Sr3Ti2O7:Al,Nb (RP structure, 1 Al_Ti and 1 Nb_Ti per 2 f.u.), lowest arrangement found, stress-free, space group Amm2, the ideal Ruddlesden-Popper cell's axes a ≤ b / DFT (LDA) (remark: not checked against measurements) / unit-cell edge length a: 3.841 Å / b-axis length: 3.841 Å / cell length c: 20.103 Å / formula-unit volume: 148.32 Å³ / average cation–anion–cation bond angle between linked octahedra: 178.5 degrees
Sr/Zr co-substituted wurtzite AlN with cation-site fractions of 12.5% Sr and 12.5% Zr, fully relaxed, single Al36Sr6Zr6N48 SQS / DFT (LDA) (remark: not checked against measurements) / unit-cell edge length a: 3.256 Å / c-axis length: 5.118 Å